Computed values

When the W_n cluster (n = 6) on silylated α-cristobalite SiO$_{2}$(101) (OSiMe3 coverage 2.4 nm⁻², OH coverage 2.4 nm⁻²) (lowest-energy isomer identified, without surface reaction) is calculated with rev-vdW-DF2 (remark: the same calculation in r2SCAN+rVV10 missed its lab check; may include a change of the surface itself; an atom lies within the surface; rests on an intact structure that is metastable against reacting with the surface; the program warned about an electronic state), the formation energy per metal atom (reference: bulk metal) is 3.49 eV, the binding energy per atom relative to free atoms (positive = bound) is 5.25 eV, the splitting energy into 4-atom + 2-atom adsorbed clusters is 6.84 eV and the splitting energy into 3-atom + 3-atom adsorbed clusters is 7.31 eV. When W_2 cluster on the clean m-WO$_{3}$(001) surface (lowest-energy isomer identified, without surface reaction) is calculated with rev-vdW-DF2 (remark: the same calculation in r2SCAN+rVV10 missed its lab check; an atom lies within the surface; rests on an intact structure that is metastable against reacting with the surface), the formation energy per metal atom (reference: bulk metal) is 2.21 eV and the binding energy per atom relative to free atoms (positive = bound) is 6.52 eV.